* Cl6 Cs2 Mn1 Tl1, (110) surface slab, thickness t ≈ 8 Å (ordered-cell indices), Br substitution at the outermost Cl sites: DFT (PBEsol) magnetization M 0.4 μ_B/atom